{"compound": "Co3 Fe2 Mn4 Ni1 Pd2", "space_group": "#107", "method": "r2SCAN", "enthalpy of formation [eV per atom]": -0.3}
{"compound": "cobalt platinum nickel silicide CoPtNiSi3", "space_group": "#160", "system": "neutral Pt monovacancy, 24-atom cell, chemical potentials of the pure elements", "method": "r2SCAN", "formation energy [eV]": 1.9}
{"compound": "hafnium niobium tungsten carbide Hf2Nb2WC5", "space_group": "#160", "system": "P on the C site (next to 6 Hf), 1/20 substitution", "method": "r2SCAN", "lattice parameter along the a axis [angstrom]": 3.219, "cell parameter along the c axis [angstrom]": 39.36, "avg. dopant–NN distance (6 neighbors) [angstrom]": 2.439, "change in cell volume per atom [%]": 2.394}
{"compound": "Ba4Al3InSn4H4", "space_group": "P3m1", "method": "PBEsol", "calculated bandgap [eV]": 0.6}
{"compound": "Zr4NiGa intermetallic", "space_group": "#97", "system": "(100) facet, 10.0 Å thick", "method": "LDA", "vacuum work function [eV]": 3.4}
{"compound": "Mg2Y3Au3Zn", "space_group": "Amm2", "method": "PBEsol", "density of states within about 0.2 eV of the Fermi energy [states/eV per atom]": 0.709}
{"compound": "Y3Se2", "space_group": "R-3c", "system": "(10-11) surface, 14.2 Å film", "method": "PBEsol", "E_surf [J m-2]": 0.9}
{"compound": "TiCuAl2 intermetallic", "space_group": "#1", "system": "neutral Cu monovacancy, 36-atom cell, chemical potentials of the pure elements", "method": "HSE06", "remark": "doubtful: it includes the strain energy of another functional's geometry", "formation energy [eV]": 1.3}
{"compound": "La4RhIn intermetallic", "space_group": "#15", "system": "Cd on the In site, 1/4 substitution", "method": "HSE06", "density of states within about 0.4 eV of the Fermi energy [states/eV per atom]": 0.801}
{"compound": "As2 La4 Se1 Si1", "space_group": "#10", "method": "HSE06", "Voigt–Reuss–Hill shear modulus [GPa]": 40.85, "Young's modulus (Voigt–Reuss–Hill average) [GPa]": 101.7, "Hill-averaged Poisson ratio": 0.245}
{"compound": "Hf4Co7Ge6", "space_group": "Im-3m", "system": "Cd substituting for Ge, 16.7% Cd", "method": "r²SCAN+SOC", "density of states within about 0.4 eV of the Fermi energy [states/eV per atom]": 0.512}
{"compound": "Co2Pd6Ni", "space_group": "Fmmm", "method": "HSE06", "density of states within about 0.2 eV of the Fermi energy [states/eV per atom]": 0.298, "spin polarisation in the vicinity of the Fermi level [%]": -34.84}
{"compound": "Mg3Pt12Au intermetallic", "space_group": "#123", "system": "Li on the Mg site (site 1 of 2), 1/6 substitution", "method": "BEEF-vdW", "density of states within about 0.4 eV of the Fermi energy [states/eV per atom]": 0.859}
{"compound": "SrMg2I6", "space_group": "C2/m", "system": "sheet, 1 layer", "method": "HSE06+D3", "valence band maximum below the vacuum level [eV]": 7.2}
{"compound": "Sr2PdGa3 intermetallic", "space_group": "#187", "system": "(11-20) facet, 8.7 Å thick", "method": "r²SCAN-L", "density of states within about 0.2 eV of the Fermi energy [states/eV per atom]": 0.735}
{"compound": "tin germanide SnGe5", "space_group": "#11", "method": "LDA", "density of states within about 0.4 eV of the Fermi energy [states/eV per atom]": 0.071}